{"compound": "Al2AsInP2", "space_group": "P3m1, trigonal", "system": "in the GaAl2P2As lattice", "method": "MVS", "electron effective mass m* [m0]": 0.38}
{"compound": "FHOSr", "space_group": "P63mc, hexagonal", "system": "shear strain of +4.5% between the [1-100] and [11-20] directions", "method": "WC", "electron effective mass m* [m0]": 0.48}
{"compound": "CuMgRbTe2", "space_group": "I-4m2, tetragonal", "system": "+2% strain applied along the [110] axis", "method": "r²SCAN", "electron effective mass m* [m0]": 0.20}
{"compound": "AtI3Si", "space_group": "Pmn21, orthorhombic", "method": "revTPSS", "electron effective mass m* [m0]": 1.83}
{"compound": "ordered LiBr0.5I0.5", "space_group": "P4/mmm, tetragonal", "method": "r²SCAN", "electron effective mass m* [m0]": 0.36}
{"compound": "As2BrClSr4", "space_group": "P-1, triclinic", "system": "at 1.5 gigapascals", "method": "r²SCAN", "electron effective mass m* [m0]": 0.37}
{"compound": "C4S6", "space_group": "P21/c, monoclinic", "method": "TASK", "electron effective mass m* [m0]": 2.00}
{"compound": "AlGa5P2Sb4", "space_group": "C2, monoclinic", "system": "under biaxial strain of -2.4% in the (001) plane", "method": "r²SCAN", "electron effective mass m* [m0]": 0.12}
{"compound": "As4CdGa4Se", "space_group": "Cm, monoclinic", "method": "HSE06", "electron effective mass m* [m0]": 0.06}
{"compound": "AgAlO2", "space_group": "P63/mmc", "system": "+2.25% shear strain between [0001] and [11-20]", "method": "r²SCAN", "electron effective mass m* [m0]": 0.52}
{"compound": "HfN8Si5", "space_group": "F-43m, cubic", "method": "LDA", "electron effective mass m* [m0]": 0.49}
{"compound": "AsBr2ClSr3", "space_group": "P4/mmm, tetragonal", "system": "under biaxial strain of -1% in the (001) plane", "method": "LAK", "electron effective mass m* [m0]": 0.42}